rhombohedral SrNi$_{4}$O$_{8}$ in R$\bar{3}$m, silicon substitutional on oxygen (SiO) (site 1 of 2), substituted fraction x = 1/16 by PBEsol → D(E) averaged from about 0.4 eV below to about 0.4 eV above E$_{F}$ 0.518 states/eV per atom, degree of spin polarisation around E$_{F}$ 30.14 %, net spin magnetic moment per cell 7.756 μ_B, maximum atom-resolved spin moment 1.258 μ_B
monoclinic Ta$_{2}$V$_{4}$RhNi in Pm by LAK (remark: doubtful: it includes the strain energy of another functional's geometry) → E$_{f}$ -0.2 eV/atom
(010)-oriented orthorhombic ordered In$_{0.6}$Ga$_{0.4}$P surface in Imm2, 10.1 Å thin film by PBEsol → specific surface energy 0.7 J m⁻²
tetragonal AgHg$_{2}$GaTe$_{4}$ in I$\bar{4}$2m, copper substitutional on mercury (CuHg), substituted fraction x = 1/8 by HSE06 (remark: doubtful: a missing or small moment may come from starting with too little spin, or none) → calculated gap between the highest occupied and lowest unoccupied levels 0.000 eV
Ti5CN4 in I4/mmm, (110) surface, 8.4 Å film by PBEsol → E$_{vac}$ − E$_{F}$ 3.1 eV
cubic Mn$_{8}$InCo$_{15}$Si$_{8}$ in F$\bar{4}$3m by mBEEF → D(E) averaged from about 0.4 eV below to about 0.4 eV above E$_{F}$ 0.271 states/eV per atom, degree of spin polarisation around E$_{F}$ 59.63 %, maximum atom-resolved spin moment 3.400 μ_B
triclinic Zn$_{2}$Lu$_{2}$AlGaSe$_{2}$Te$_{6}$ in P1 by HSE12 → calculated bandgap energy 1.9 eV
orthorhombic TiSiGe in Fdd2, neutral titanium vacancy (VTi), simulation box of 36 atoms by r2SCAN → mean outward displacement of first-shell atoms from the defect site -0.040 Å, maximum displacement of a host atom from its unrelaxed position 0.145 Å
hexagonal Y$_{6}$GaSn$_{2}$ in P$\bar{6}$2m by HSE06 → D(E) averaged from about 0.2 eV below to about 0.2 eV above E$_{F}$ 0.999 states/eV per atom
monoclinic PdNb$_{2}$S$_{6}$ in C2/m, neutral interstitial hydrogen atom ($\mathrm{H_{i}}$), pure-element reservoirs, 27-atom supercell by r2SCAN+rVV10 → ΔE$_{f}$ 0.0 eV
(11$\bar{2}$0)-oriented hexagonal Mg$_{4}$PtPdGe$_{2}$ surface in P$\bar{6}$m2, 8.8 Å thin film by r2SCAN+SOC → D(E) averaged from about 0.2 eV below to about 0.2 eV above E$_{F}$ 0.208 states/eV per atom
monoclinic Cs$_{2}$NH$_{5}$ in Cm by BLYP+D3(BJ) (remark: doubtful: it relaxed to a cell whose proportions differ from the given one's by over 8%) → direction-averaged hole mass m$_{h}$ (harmonic mean) 1.284 mₑ, shear modulus (VRH average) 3.73 GPa, polycrystalline Young's modulus (Hill) 10.08 GPa, Poisson's ratio from the Hill-averaged bulk and shear moduli 0.350, longitudinal wave speed c$_{L}$ in a polycrystal 2.312 km/s
trigonal Pt$_{5}$S$_{4}$Se$_{5}$Te in P3m1 by HSE06+D3(BJ) → calculated width of the largest electronic gap close to E$_{F}$ 0.276 eV, calculated gap between the highest occupied and lowest unoccupied levels 0.276 eV
tetragonal VIr, antimony substitutional on iridium ($\mathrm{Sb_{Ir}}$), substituted fraction x = 1/16 by PBEsol → D(E) averaged from about 0.4 eV below to about 0.4 eV above E$_{F}$ 0.958 states/eV per atom
monoclinic LiSnBr$_{3}$ in P2$_{1}$/m by r2SCAN → calculated minimum direct energy gap 3.053 eV
monoclinic InAl$_{5}$ in P2/m by PBEsol → V/N 18 Å³ per atom
Nb2RhAl3 in P63/mmc by HSE06 → E$_{f}$ -0.7 eV/atom
(110)-oriented monoclinic GaTaO$_{4}$ surface in C2/m, 3.6 Å thin film by MS-PBEl (remark: doubtful: it includes the strain energy of another functional's geometry) → specific surface energy 0.6 J m⁻²
cubic Sc2O3 in Ia-3, Si substituting for O, 1 in 24 by HSE06 → a-axis length 9.919 Å, average distance from the dopant site to its 4 nearest neighbors 2.353 Å, atomic volume change ΔΩ/Ω$_{0}$ 2.838 %
tetragonal CaRh$_{2}$GaGe in I4mm by PBEsol → second-order elastic constant C$_{33}$ 162.4 GPa, second-order elastic constant C$_{44}$ 46.87 GPa, Poisson's ratio from the Hill-averaged bulk and shear moduli 0.304, longitudinal wave speed c$_{L}$ in a polycrystal 4.910 km/s, S-wave velocity of the polycrystalline material 2.605 km/s, Debye characteristic temperature from elastic data 332.9 K
tetragonal YNi$_{2}$GeP in I4mm by PBEsol+DMFT → highest long-lived on-site d-electron moment in the paramagnetic (PM) phase 0.051 μ_B, max. instantaneous d moment 0.972 μ_B
tetragonal La$_{2}$AuZn$_{4}$Al$_{3}$ in P$\bar{4}$m2, cadmium substitutional on aluminum (CdAl) (5-fold site), substituted fraction x = 1/12 by HSE12s → D(E) averaged from about 0.4 eV below to about 0.4 eV above E$_{F}$ 0.419 states/eV per atom
monoclinic SnSSe in C2/c, sheet, 1 monolayer by r2SCAN+rVV10 → conduction band minimum below the vacuum level 5.2 eV
tetragonal CuGa$_{2}$AsSe$_{2}$ in I$\bar{4}$m2, chlorine substitutional on selenium (ClSe), substituted fraction x = 1/10 by r2SCAN+D4 → calculated gap between the highest occupied and lowest unoccupied levels 0.000 eV